Simulation summary

With HSE06, we obtain for a substitutional Ga impurity at the Ni site (GaNi) in CuAl2-type NiTa2 (1/8 substitution) a density of states N(E) averaged over approximately EF ± 0.4 eV of 0.650 states/eV per atom.

With HSE06, we obtain for a neutral Sc vacancy in ScCuB (Cmcm) (30-atom cell) a density of states N(E) averaged over approximately EF ± 0.4 eV of 0.296 states/eV per atom.

With PBEsol, we obtain for a neutral Ti antisite on the Cu site (TiCu) in CuInPdTi (F-43m) (simulation box of 32 atoms) a density of states N(E) averaged over approximately EF ± 0.4 eV of 0.567 states/eV per atom.

With r²SCAN, we obtain for a neutral vacant Rh site (VRh) (site 1 of 3) in GeRh4Sb3Sr2 (P-4m2) (simulation box of 30 atoms) a density of states N(E) averaged over approximately EF ± 0.4 eV of 0.575 states/eV per atom.